At the HSE06 level, PbCdSeTe(11-20) (R3m, No. 160) (4.3 Å film) shows an electron affinity (EA) of 3.2 eV.
According to PBE, Cd2AsBr(11-20) (P3m1, No. 156) (4.2 Å film) has an electron affinity (EA) of 4.1 eV.
At the PBEsol level, a 2D sheet of Bi2TeSSe shows an electron affinity (EA) of 4.9 eV.
According to HSE06@PBE, the (11-20) surface of Zn2SeTe (P3m1) (8.2 Å film) has an electron affinity (EA) of 3.1 eV.
At the PBE level, a (100)-oriented film of SiO2 (about 8 Å thick) shows an electron affinity (EA) of 2.5 eV.
According to HSE06, GaAl4As3Sb2(11-20) (R3m, No. 160) (8.3 Å film) has an electron affinity (EA) of 3.9 eV.
At the PBEsol level, Ta2O5(010) (Cmmm, No. 65) (19.5 Å film) shows an electron affinity (EA) of 4.7 eV. In the lab, Ta2O5 (phase not stated) shows an electron affinity of 3.3 eV.
According to WC, CaZn2P2(11-20) (P-3m1, No. 164) (6.0 Å film) has an electron affinity (EA) of 3.5 eV.